{"formula": "CsMg4SnSb2", "sg": "No. 123", "xc": "r²SCAN", "formation energy [eV/atom]": -0.49}
{"formula": "Th2Pd2Se", "sg": "No. 139", "xc": "r2SCAN+rVV10", "spin polarisation of the current, negative for the minority spin [%]": 0.0, "root-mean-square Fermi velocity [10⁵ m/s]": 5.66, "lowest plasma frequency of any direction [eV]": 0.89, "resistivity times mean free path [10⁻¹⁶ Ω m²]": 21.8, "resistivity times mean free path, along the best axis [10⁻¹⁶ Ω m²]": 15.0, "resistivity times mean free path, along the worst axis [10⁻¹⁶ Ω m²]": 231.3}
{"formula": "ScMo2B4", "sg": "Immm", "xc": "r2SCAN, from the Fermi surface", "mean plasma frequency [eV]": 4.44}
{"formula": "CsOsCl3", "sg": "No. 194", "xc": "r²SCAN", "volume [Å³/atom]": 27.6}
{"formula": "Mg4ScPS4", "sg": "No. 8", "xc": "a calculation of effective masses (r2SCAN on HSE06's structure, without spin-orbit coupling)", "mean mass of the heavier carrier in r2SCAN [mₑ]": 0.34}
{"formula": "Ge2Sb2Te", "sg": "No. 166", "xc": "r2SCAN+rVV10", "formation energy [eV/atom]": 0.12}
{"formula": "Na4AsH", "sg": "No. 88", "xc": "r2SCAN with independent particles and r2SCAN's gap, at long wavelengths", "long-wave birefringence by independent particles": 0.082, "long-wave refractive index by independent particles": 2.44}
{"formula": "B2SO6", "sg": "No. 5", "xc": "r2SCAN+rVV10", "static dielectric constant": 4.5}
{"formula": "CaSiS3", "sg": "No. 64", "xc": "r2SCAN+rVV10", "net magnetic moment [μB/atom]": 0.00}
{"formula": "Ba2Bi4GeS10", "sg": "No. 135", "xc": "r2SCAN+rVV10", "net magnetic moment [μB/atom]": 0.00}
{"formula": "δ′-Ti2N", "xc": "r²SCAN", "density [g/cm³]": 4.83, "energy above competing phases [meV/atom]": 16, "cohesive energy [eV/atom]": 6.16, "states at Fermi level [per eV per atom]": 0.41, "measured": "Ti2N (P42/mnm): density = 4.913 g/cm³ (X-ray density)"}
{"formula": "TcRhSi2", "sg": "No. 4", "xc": "r²SCAN", "net magnetic moment [μB/atom]": 0.00}
{"formula": "PtGeS", "sg": "P213", "xc": "a calculation of effective masses (r2SCAN on HSE06's structure, without spin-orbit coupling)", "hole mass in the lightest direction [mₑ]": 0.36, "hole mass in the heaviest direction [mₑ]": 0.36, "holes' distance to the next band at their edge [eV]": 0.55, "electrons' least distance to the next band, among the states near their edge [eV]": 0.04, "holes' least distance to the next band, among the states near their edge [eV]": 0.18, "greatest mass of either carrier in any direction in r2SCAN [mₑ]": 1.85}
{"formula": "IrZn", "sg": "No. 187", "xc": "r²SCAN", "phonon-limited resistivity at 300 K [μΩ cm]": 8.7}
{"formula": "Ba2PbWO6", "sg": "No. 148", "xc": "HSE", "calculated least direct gap [eV]": 3.09, "calculated band gap with spin-orbit coupling [eV]": 2.80, "density [g/cm³]": 7.85, "energy above competing phases [meV/atom]": 68}
{"formula": "NaMn2SbSe", "sg": "No. 107", "xc": "HSE", "calculated least direct gap [eV]": 1.44}